DFT results

Calculations on AlCa2Zn3 (space group Cm, monoclinic) with PBEsol yield a lowest zone-center optical phonon frequency (negative if imaginary) of 86.74 cm⁻¹.
Calculations on NiPY2 (space group Amm2, orthorhombic) with PBEsol yield a lowest zone-center optical phonon frequency (negative if imaginary) of 125.5 cm⁻¹.
Calculations on Al2Co3Ti (space group Cmmm, orthorhombic) with PET-OMat-S (machine-learned potential) yield a lowest zone-center optical phonon frequency (negative if imaginary) of 142.6 cm⁻¹.
With SevenNet-l3i5 (machine-learned potential), we obtain for Cu2HgSSe3Si (space group Cm, monoclinic) a lowest zone-center optical phonon frequency (negative if imaginary) of 37.61 cm⁻¹.